Calculated properties

Calculations on rhombohedral RhFeLa2O6 [R-3] with r²SCAN+U yield a formation enthalpy of -2.7 eV atom⁻¹.